fcc Ag was studied in DFT-r2SCAN, where its λ_ep equals 0.140 and its electron mean free path at 300 K equals 49.38 nm. Experimentally, it has an electron–phonon coupling constant of 0.1 (point-contact (transport-like) lambda, free-electron model, point-contact spectroscopy). Within DFT-PBEsol, C54 TiSi2 (Fddd) ((001) plane strained biaxially by -2%) is found to have a λ_ep of 0.252 and an electron mean free path at 300 K of 13.44 nm.